1. rutile GeO2 in P4_2/mnm, tetragonal, substitutional Sb on the Ge site, x_Sb = 12.5%: GGA-PBEsol calculated largest gap near EF 0.763 eV, calculated gap between the highest occupied and lowest unoccupied levels 0.000 eV [expt.: undoped GeO2 (rutile, P42/mnm): band gap 4.68 eV]
2. (110) rocksalt ZrN surface in Fm-3m, cubic, 9.7 Å thick layer: GGA-PBEsol surface energy σ 2.84 J/m²